Q: What does r2SCAN+rVV10 give for YTl2LiF6 (Fm-3m)?
A: The minimum optical phonon frequency at q = 0 is 48 1/cm and the wavenumber of the highest vibrational mode at the Brillouin zone center with TO–LO splitting is 486 1/cm.

Task: estimate the r²SCAN result for PbZr3 (Pm-3m).
Answer: volume per atom 23 Å³/atom

Q: What does PET-OMat, anharmonic (SCPH), static frequency at 300 K, on a structure that the potential relaxed and DFT didn't give for SrBa2 (Cmcm) (temperature: 300)?
A: The static frequency of the lowest Γ-point optical phonon at 300 K from SCPH with a machine-learned potential is 21 1/cm.

Task: estimate the r2SCAN+rVV10 result for KSbP2O8 (R-3).
Answer: volume per atom 13 Å³/atom

Task: estimate the r²SCAN result for AgCd(NO2)3 (R3).
Answer: calculated E_g^dir 2.45 eV

Q: What does r2SCAN+rVV10 give for BiTe2Br4 (P-1)?
A: The m_h* along the heaviest direction is 6.99 m_e, the splitting between the top two valence bands at the VBM is 0.18 eV, the closest approach in energy of the next band to the lowest conduction band in the vicinity of the CBM is 0.99 eV, the minimum splitting between the top two valence bands near the VBM is 0.01 eV, the max(m_e*, m_h*) over all directions is 21.12 m_e and the DOS effective mass (electron or hole, whichever is larger) is 6.84 m_e.

Q: What does perturbation theory (r2SCAN) give for CdZn3S4 (P-43m)?
A: The electronic contribution to the dielectric constant as entered in AMSET is 5.5.

Task: estimate the r2SCAN+rVV10 result for lithium zirconium chloride (P-31m).
Answer: formation energy -2.1 eV per atom

Task: estimate the r²SCAN result for OsV2 (I4/mmm).
Answer: volume per atom 13 Å³/atom

Task: estimate the r²SCAN result for lead hafnate (R3m).
Answer: highest piezoelectric coupling k² for thickness-longitudinal vibration 14.2 %, maximum longitudinal piezoelectric coefficient d_33 25.5 pC/N, e_33,max 3.71 C m⁻², maximum e31,f 3.24 C m⁻², maximum longitudinal piezoelectric voltage coefficient 53.8 mV m/N and largest ratio of the squared effective piezoelectric coefficient e31,f to the absolute permittivity 24.3 GPa

Task: estimate the GGA-PBEsol result for MAX-phase Ti2GeC.
Answer: volume per atom 13 Å³/atom

Task: estimate the r2SCAN+rVV10 result for KCsO (P4/nmm).
Answer: formation energy -1.2 eV per atom

Task: estimate the r²SCAN result for Sr2RhSbO6 (R-3).
Answer: density 6.55 g/cm³, energy relative to the most stable decomposition products 23 meV/atom and cohesive energy per atom 4.99 eV per atom

Q: What does phonons alone in PBEsol, at 300 K give for PbCdPd3S2 (R-3m)?
A: The electronic mean free path ℓ at T = 300 K is 9.6 nm.

Q: What does r2SCAN+rVV10 give for lead(II) oxide (Pnma)?
A: The energy relative to the most stable decomposition products is 35 meV/atom.

Task: estimate the r²SCAN result for ThPtSn (P63mc).
Answer: net magnetization 0.0 Bohr magnetons per atom